{"compound": "baddeleyite-type HfO2", "system": "(In_Hf + V_O) complex, charge state -2, total spin 1/2, O site with CN = 3 (avg. O–Hf 2.08 Å), point group ≈ C1", "method": "DFT-HSE06", "integrated spin density summed over all Hf sites [electrons]": 0.61, "integrated spin density summed over all In sites [electrons]": 0.05, "integrated spin density summed over all O sites [electrons]": 0.34}
{"compound": "(101) surface of α-cristobalite SiO2 with 4.9 Q³ silanols per nm²", "system": "reaction O-H* + TiF4 → O-TiF3* + HF (first ligand exchange), cell area 1.63 nm²", "method": "transition-state theory on r2SCAN+rVV10", "remark": "this method missed its lab check on barriers; the products lie above the transition state", "decadic logarithm of the unimolecular rate constant (s⁻¹) for reaction of the adsorbed complex at 400 °C": 6.7}
{"compound": "O vacancy in the vicinity of the a-In3GaZn2O8/a-Al2O3 interface", "system": "1.3 Å into the amorphous Al2O3 from interface 1, total charge +1, reaction: H in the O vacancy → the vacancy + H on a nearby anion", "method": "DFT-r2SCAN", "remark": "one path at one site in one model; an end point may not be fully relaxed; not checked against measurements", "back-reaction barrier, Eb,rev [eV]": 1.10}
{"compound": "one Mo atom on free-standing pristine graphene, at 2% biaxial tension", "method": "r2SCAN+rVV10", "remark": "not checked against measurements; assumes that the spin changes freely", "activation energy for penetration of the sheet from the site where it lands [eV]": 6.43}
{"compound": "pair of neutral Ni and Pt atoms in vacuum", "system": "most stable electronic state found, E = 0 for the dissociated atoms", "method": "scalar-relativistic ωB97M-V", "remark": "not checked against measurements; lacks spin-orbit coupling, which matters here", "E_int at R = 1 Å [eV]": 154.7, "E_int at R = 1.1 Å [eV]": 95.01, "E_int at R = 1.2 Å [eV]": 58.58, "E_int at R = 1.3 Å [eV]": 35.98, "E_int at R = 1.4 Å [eV]": 21.71, "E_int at R = 1.5 Å [eV]": 12.50}
{"compound": "CuAu-type LiBi", "system": "at the r2SCAN equilibrium geometry", "method": "PBEsol + Boltzmann transport with a constant mean free path", "remark": "not checked against measurements", "orbital MR (B ⊥ I, Bλ = 100 T nm, three-axis average) [%]": 1.0, "orbital MR (B ⊥ I, Bλ = 1000 T nm, three-axis average) [%]": 27, "orbital Δρ/ρ (B ∥ I, three-axis average, Bℓ = 100 T nm) [%]": 0.22, "orbital Δρ/ρ (B ∥ I, three-axis average, Bℓ = 1000 T nm) [%]": 5.6}
{"compound": "(O2)_i in low-density a-InGaZnO4 (ρ = 4.75 g cm⁻³)", "system": "next to a void, where at charge 0 it settles as molecular O2 in the triplet state, one O lacking metal bonds and the other forming a 2.49 Å bond to Zn", "method": "DFT-HSE06", "remark": "a learned potential made the glass; not checked against measurements, and a related check on crystals missed; one site in one model", "(0/−2) charge transition level below the CBM [eV]": 0.18, "(0/−1) charge transition level below the CBM [eV]": 0.58, "(−1/−2) charge transition level below the CBM [eV]": -0.23}
{"compound": "CH3F adsorbed on Si(100)-(2×1), with one Cl on each dimer atom", "system": "coverage 0.85 per nm², intact", "method": "rev-vdW-DF2//r2SCAN+rVV10", "remark": "not checked against measurements", "binding energy to the surface (negative if bound) [eV]": -0.14}
{"compound": "H2(ad) → 2 H(ad) on Ir(111) (EtCp precoverage: 2.5 nm⁻²)", "system": "supercell area of 1.61 nm²", "method": "harmonic transition-state theory on RPBE//rev-vdW-DF2", "remark": "it may split as it lands; the saddle is mainly another motion than the bond's breaking", "log10 k_fwd (s⁻¹) at 200 °C": 4.3, "log10 k_fwd (s⁻¹) at 300 °C": 5.6, "log10 k_fwd (s⁻¹) at 400 °C": 6.5}
{"compound": "Rh", "space_group": "Fm-3m", "system": "Mn on Rh's site at the top of the slip by 1/6[11-2] on (111)", "method": "DFT-r2SCAN", "magnetic moment of Mn at the site nearest the fault plane [μ_B]": 3.70, "magnetic moment of the manganese atom at a site remote from the fault plane [μ_B]": 3.63}
{"compound": "gas-phase reaction Ni(CO)3(PH3) → Ni(CO)2(PH3) + CO", "method": "ωB97M-V//PBE0-D3(BJ)", "remark": "this method missed its lab check; unsure, as CCSD(T) disagrees", "reaction enthalpy for bond cleavage at 298 K [kJ mol⁻¹]": 102.9, "Gibbs free energy change of the reaction at 298 K and 1 bar [kJ mol⁻¹]": 54, "Gibbs free energy change of the reaction at 500 K and 1 bar [kJ mol⁻¹]": 20, "Gibbs free energy change of the reaction at 700 K and 1 bar [kJ mol⁻¹]": -14}
{"compound": "reaction Mo((CH3)3CN)2Cl2(g) + 2 Zn(C2H5)2(g) → Mo(s) + 2 Zn(C2H5)Cl(g) + 2 CH3C(CH2)CH3(g) + 2 C2H4(g) + 2 H2(g) + N2(g)", "method": "CCSD(T) with measured sublimation enthalpies", "ΔHr at 298 K [eV]": 0.97}